We ran PBEsol+D3 on the (010) surface of LiC (Immm) (16.9 Å film) and found that its IP is 6.13 eV.

When a two-dimensional crystal of AlCl3 (C2/m) (1 layer) is calculated with PBE+D3(BJ), the IP is 7.90 eV.

We ran HSE06@PBE on the wurtzite GeC (10-10) surface (16.9 Å film, hydrogen-capped) and found that its IP is 4.82 eV.

We ran r²SCAN on the PbSb2O6-type SrSb2O6 (11-20) surface (8.0 Å film) and found that its IP is 7.42 eV.

When a two-dimensional crystal of ordered Hf0.5Ti0.5S2 (C2/c) (1 layer) is calculated with PBE+D3(BJ), the IP is 6.02 eV.

When the tetragonal SnF2 (0 0 1) surface (6.1 Å film) is calculated with PBE0@PBE, the IP is 6.74 eV.

When the Cd5HgSe3Te3 (0 1 0) surface (Cm) (6.7 Å film) is calculated with GGA-PBE, the IP is 5.27 eV.

We ran GGA-PBEsol on the SnGe2O6 (0 0 1) surface (C2/c) (10.6 Å film) and found that its IP is 7.23 eV.

When a two-dimensional crystal of ZrSeS2 (Pm) (1 layer) is calculated with r2SCAN+D3(BJ) (remark: doubtful), the IP is 5.98 eV.

We ran PBE+D3(BJ) on the (1 1 0) face of orthorhombic tridymite (SiO2) (C2221) (4.4 Å film) and found that its IP is 8.47 eV. When SiO2 (amorphous) is measured, the ionisation energy is 9.4 eV.

We ran PBE+D4 on a two-dimensional crystal of CdCl2 (R-3m) (4 layers) and found that its IP is 8.04 eV.

When a sheet of CdI2-type MgI2 (P-3m1) (3 layers) is calculated with rev-vdW-DF2, the IP is 6.49 eV.

We ran r²SCAN on the (010) surface of GeSn2N4 (P21/m) (6.6 Å film) and found that its IP is 6.08 eV.

We ran HSE06+D3(BJ) on a two-dimensional crystal of Sb2Se3 and found that its IP is 5.74 eV.

We ran GGA-PBE on the ZnBi (0 1 0) surface (Pbca) (4.1 Å film) and found that its IP is 4.27 eV.

When the zinc-blende AlP (1 1 0) surface (F-43m) (17.4 Å film) is calculated with TPSS, the IP is 5.75 eV.

When a neutral Te vacancy (site 3 of 6) in a sheet of ScBiSb2Te6 (20-atom cell) is calculated with GGA-PBEsol (remark: doubtful), the IP is 4.77 eV.

When the ordered ZnS0.75Se0.25 (11-20) surface (P3m1) (7.7 Å film) is calculated with GGA-PBEsol, the IP is 6.06 eV.

When the AlB2P3 (11-20) surface (P3m1) (8.5 Å film) is calculated with GGA-PBE, the IP is 5.17 eV.

When the Li2SiO3 (1 1 0) surface (Cmc21) (14.0 Å film) is calculated with GGA-PBEsol, the IP is 5.86 eV.

When the PbCd4Se5 (1 0 0) surface (Imm2) (6.6 Å film) is calculated with GGA-PBE, the IP is 5.19 eV.

We ran GGA-PBEsol on the (1 1 0) face of thortveitite (Sc2Si2O7) (15.4 Å film) and found that its IP is 7.09 eV.

We ran PBE+D3(BJ) on a two-dimensional crystal of ordered In0.5Ga0.5Se (P3m1) (1 layer) (remark: doubtful) and found that its IP is 6.05 eV.

We ran LDA on a two-dimensional crystal of Bi2Te2S (R3m) (2 layers) (remark: doubtful) and found that its IP is 4.00 eV.

When a sheet of CdTeMoO6 (P-421m) (2 layers) is calculated with HSE06@PBE, the IP is 8.95 eV.

When the ordered Sn0.5Ge0.5O2 (0 1 0) surface (Cmmm) (9.8 Å film) is calculated with GGA-PBEsol, the IP is 7.19 eV.

We ran GGA-PBE on the Ga2AlP2As (11-20) surface (P3m1) (5.9 Å film) and found that its IP is 5.39 eV.

When a two-dimensional crystal of tetragonal BiOBr (3 layers) is calculated with r²SCAN, the IP is 7.43 eV. When BiOBr (P4/nmm) is measured, the ionisation energy is 5.94 eV (as-prepared powder, UPS).

We ran HSE on the Ba3Zn2As4 (0 1 0) surface (C2/m) (9.0 Å film) and found that its IP is 3.24 eV.

When the BiTaO4 (1 1 0) surface (I41/amd) (5.3 Å film) is calculated with GGA-PBE, the IP is 7.46 eV.

We ran GGA-PBE on a two-dimensional crystal of Sn3S2Se4 (C2/m) (2 layers) and found that its IP is 5.77 eV.

We ran LDA on the In2GaAs3 (1 0 0) surface (I-4m2) (4.2 Å film) and found that its IP is 5.21 eV.